{"formula": "La4Ti2MgZnN2", "sg": "I4/mmm", "xc": "HISS", "computed VBM–CBM gap [eV]": 0.00}
{"formula": "AlGa3P2Sb2", "sg": "C2, monoclinic", "xc": "GLLB-SC", "computed VBM–CBM gap [eV]": 1.55}
{"formula": "niobium zinc iodide (NbZnI4)", "sg": "C2/m, monoclinic", "xc": "HSE06+D3(BJ)", "computed VBM–CBM gap [eV]": 0.00}
{"formula": "intermetallic Pt2Pd2Zn", "sg": "C2/m, monoclinic", "xc": "HSE06", "computed VBM–CBM gap [eV]": 0.00}
{"formula": "strontium magnesium oxide (Sr2Mg3O5)", "sg": "Immm, orthorhombic", "case": "uniaxial [001] strain of -0.8%", "xc": "HSE06", "computed VBM–CBM gap [eV]": 3.35}
{"formula": "calcium iron cobalt phosphide (CaFeCoP2)", "sg": "I-4m2, tetragonal", "xc": "HSE06", "computed VBM–CBM gap [eV]": 0.00}
{"formula": "intermetallic W5Ru3", "sg": "Pm, monoclinic", "case": "with the lattice vectors of W5Mo3", "xc": "HSE06", "computed VBM–CBM gap [eV]": 0.00}
{"formula": "YScF6", "sg": "Fm-3m", "xc": "HSE06", "computed VBM–CBM gap [eV]": 9.35}
{"formula": "ruthenium palladium silicide (RuPdSi)", "sg": "P4/nmm, tetragonal", "xc": "HSE06", "remark": "doubtful: it relaxed to a cell whose proportions differ from the given one's by over 8%", "computed VBM–CBM gap [eV]": 0.00}
{"formula": "calcium oxide (CaO2)", "sg": "Cmcm, orthorhombic", "case": "biaxial ε∥ = +3%, (001) plane", "xc": "AM05", "computed VBM–CBM gap [eV]": 2.33}
{"formula": "SnPb2SiO8", "sg": "Cmmm, orthorhombic", "xc": "AM05", "computed VBM–CBM gap [eV]": 0.00}
{"formula": "Na3LiB2F10", "sg": "C2/m, monoclinic", "xc": "GW (G₀W₀@r2SCAN)", "computed VBM–CBM gap [eV]": 11.67}
{"formula": "intermetallic BaRh2Cd", "sg": "R-3m, rhombohedral", "xc": "r²SCAN", "computed VBM–CBM gap [eV]": 0.00}
{"formula": "chalcopyrite ZnGeN2", "xc": "r2SCANh", "computed VBM–CBM gap [eV]": 2.80, "measured": "ZnGeN2 (Pna21): band gap 3.2 eV"}
{"formula": "indium gallium sulfide (In5GaS8)", "sg": "I-4, tetragonal", "case": "+2% [110] uniaxial strain, lateral dimensions fixed", "xc": "v2-sregTM", "computed VBM–CBM gap [eV]": 0.00}
{"formula": "mercury sulfide (HgS)", "sg": "Fm-3m, cubic", "case": "with the lattice vectors of PbS", "xc": "HSE06", "computed VBM–CBM gap [eV]": 0.00, "measured": "unstrained HgS (α (cinnabar, hexagonal), P3121): band gap 2.0 eV"}
{"formula": "intermetallic VPd", "sg": "Pmma, orthorhombic", "xc": "HSE12", "computed VBM–CBM gap [eV]": 0.00}
{"formula": "strontium barium sulfide (Sr3BaS4)", "sg": "Cmmm, orthorhombic", "xc": "GGA-PBEsol", "computed VBM–CBM gap [eV]": 2.15}
{"formula": "barium gold zinc arsenide (Ba3Au2Zn2As4)", "sg": "P-3m1, trigonal", "case": "uniaxial [1-100] strain of -1.5%", "xc": "GGA-PBEsol", "computed VBM–CBM gap [eV]": 0.00}
{"formula": "La2InSbTe6", "sg": "Cm, monoclinic", "xc": "LDA", "computed VBM–CBM gap [eV]": 0.29}
{"formula": "La2C2SO", "sg": "Cm, monoclinic", "xc": "RS-DDH+SOC", "computed VBM–CBM gap [eV]": 3.65}
{"formula": "intermetallic LiLuZn", "sg": "P-62m, hexagonal", "xc": "HSE06", "computed VBM–CBM gap [eV]": 0.00}
{"formula": "scandium cadmium aluminum oxide (ScCdAlO4)", "sg": "R3m, rhombohedral", "case": "with the lattice vectors of ScZnAlO4", "xc": "HSE12s", "computed VBM–CBM gap [eV]": 4.44}
{"formula": "AgAsO2", "sg": "P21/m, monoclinic", "xc": "HSE06", "computed VBM–CBM gap [eV]": 3.13}
{"formula": "Mg2CdZnTe4", "sg": "P-4m2", "case": "at 6 GPa", "xc": "PBE0", "computed VBM–CBM gap [eV]": 3.49}
{"formula": "gold cadmium gallium telluride (AuCdGaTe3)", "sg": "Cm, monoclinic", "xc": "r²SCAN", "computed VBM–CBM gap [eV]": 0.00}
{"formula": "indium gallium phosphide (InGa2P3)", "sg": "I-4m2, tetragonal", "case": "+3% (001) biaxial strain, out-of-plane dimension fixed", "xc": "TPSS", "computed VBM–CBM gap [eV]": 0.96}
{"formula": "beryllium zinc sulfide (BeZnS2)", "sg": "P3m1, trigonal", "xc": "PBEsol0", "computed VBM–CBM gap [eV]": 4.82}
{"formula": "Al6SbAs5", "sg": "Cm, monoclinic", "xc": "optB86b-vdW", "remark": "doubtful: the gap is so narrow that the bands may be crossed or inverted", "computed VBM–CBM gap [eV]": 0.11}
{"formula": "SbRh3", "sg": "Pm-3m, cubic", "case": "biaxial ε∥ = -2.4%, (001) plane", "xc": "HISS", "computed VBM–CBM gap [eV]": 0.00}
{"formula": "Rh2Ni2AsP", "sg": "P4mm, tetragonal", "xc": "AM05", "computed VBM–CBM gap [eV]": 0.00}
{"formula": "silver sodium hydride (Ag2Na3H5)", "sg": "C2/m, monoclinic", "case": "with the lattice vectors of K2Na3H5", "xc": "DD-RSH-CAM", "computed VBM–CBM gap [eV]": 3.03}